First-principles data

At the r2SCAN+rVV10 level, the etch step (*Si)2(*SiH)SiF + HF(g) + H2O(g) → (*Si)2SiF2 + *SiH2 + H2O(g) (HF breaking the Si-Si dimer bond, with H2O as the proton's relay; biaxially strained by -2%) on Si(100)(2×1) with two H atoms per dimer (one on each Si) (periodic slab with a lateral area of 1.14 nm²) shows a Si-F distance at the transition state (a bond that the reaction forms) of 1.67 Å, a O-H distance at the transition state (a bond that the reaction forms) of 1.01 Å, a Si-H distance at the transition state (a bond that the reaction forms) of 2.08 Å, a scissile F–H bond length in the transition structure of 1.53 Å, a scissile O–H bond length in the transition structure of 1.05 Å and a TS bond distance of the Si–Si bond cleaved in the reaction of 3.25 Å.
At the scalar-relativistic Hartree-Fock level, the Mn + Te system (two neutral atoms in free space) (zero of energy at infinitely separated atoms, lowest electronic state obtained) (remark: not checked against measurements) shows a pair potential V(r) at r = 0.7 Å of 648.4 eV, a pair potential V(r) at r = 0.8 Å of 408.2 eV, a pair potential V(r) at r = 0.9 Å of 267.3 eV, a pair potential V(r) at r = 1 Å of 177.2 eV, a pair potential V(r) at r = 1.1 Å of 117.7 eV and a pair potential V(r) at r = 1.2 Å of 77.83 eV.
According to PBEsol ΔSCF on r2SCAN geometries, an O atom (bonded to 2 Ti at 1.93 to 2.07 Å and 1 Zr at 2.13 Å; 2.0 Å into the monoclinic ZrO2(010) from the electrode's outer plane) in a stack of m-ZrO₂(010) with TiN(001) top and bottom electrodes and 5.5 additional O atoms per nm² (remark: atoms' shifts narrowly missed their lab check; one small model of the interface; the shift's zero is unsure by a few tenths of an eV) has a ΔBE(O 1s) vs. the mean in monoclinic ZrO₂(010) at 3–5.5 Å from the metal of -0.72 eV, an initial-state component of the O 1s binding-energy shift, referenced to the average peak position in m-ZrO₂(010) between 3 and 5.5 Å from the metal of -0.08 eV and a screening part of the O 1s CLS vs. the mean line in m-ZrO₂(010) at 3–5.5 Å from the metal of -0.64 eV.
According to HSE06 ΔSCF on r2SCAN geometries, a Zn atom (with a share of the trapped electrons; neighbours O at 2.06, 2.10 and 2.24 Å; nearest metal Zn at 2.57 Å; 1.67 Å from the defect) at an O vacancy (charge 0; the missing O was bonded to 1 In and 2 Zn; nearest metals Zn at 1.7 Å, Zn at 1.7 Å, In at 2.5 Å, Ga at 3.6 Å and Zn at 3.6 Å) in amorphous InGaZnO₄ cooled from the melt at 270 K/ps (remark: not checked against measurements; a learned potential made the glass) has a ΔBE(Zn 2p) relative to the Zn mean in the defect-free film of -0.07 eV.
At the r2SCAN+rVV10//rev-vdW-DF2 level, the sublimation Zn2(C5H15N2Si)2(Et)2(s) → Zn2(C5H15N2Si)2(Et)2(g) (C5H15N2Si has SMILES CN(C)[N-][Si](C)(C)C) (molecular crystal, space group P-1, 1 formula unit per primitive cell, an ordered model of a disordered crystal) (remark: the same calculation in rev-vdW-DF2 missed its lab check on differences between like compounds) shows a sublimation energy at 0 K without ZPE of 131.8 kJ mol⁻¹ and a heat of sublimation at 298 K (approximated as static energy − 2RT) of 126.8 kJ mol⁻¹.
According to HSE06 on r2SCAN geometries, an O atom (bonded to 1 In and 2 Ga; 3.67 Å from the defect) at interstitial H (charge -1; as a hydroxyl; nearest metals Ga at 2.3 Å, In at 2.5 Å, In at 2.8 Å, In at 3.1 Å and In at 3.4 Å) in amorphous In-Ga oxide (In:Ga = 1:1) (remark: such values missed their lab check; a learned potential made the glass; metals trap two of the electrons, and in HSE06 such forms are almost never as stable as charge +1; includes a lasting rearrangement of the glass) has a ¹⁷O C_Q of 6.49 MHz.
At the HSE06 ΔSCF on r2SCAN geometries level, an O atom (of a hydroxyl; neighbours Zn at 1.96 Å (which has 3 O), Ga at 1.96 Å (5 O), Zn at 2.24 Å (5 O); H at 1.004 Å; 1.0 Å from the defect) at interstitial H (charge -1; as a hydroxyl; nearest metals Ga at 2.4 Å, Zn at 2.4 Å, Zn at 2.6 Å, Zn at 2.7 Å and Zn at 2.9 Å) in amorphous 2:1:2 indium-gallium-zinc oxide (remark: a learned potential made the glass; metals trap two of the electrons, and in HSE06 such forms are almost never as stable as charge +1; includes a lasting rearrangement of the glass; without the cell's charged background, about 0.2 eV higher per unit of positive charge) shows a ΔBE(O 1s) relative to the O mean in the defect-free film of 0.70 eV.
According to r2SCAN+rVV10//rev-vdW-DF2, the reaction Mo((CH3)3CN)2(N(CH3)2)* → Mo((CH3)3CN)(N(CH3)2)* + (CH3)3CN* on Mo(110) (remark: the same calculation in rev-vdW-DF2 missed its lab check; the saddle has no imaginary mode on a rigid slab) has a forward barrier Ea,fwd, referenced to the adsorbed reactant of 0.42 eV.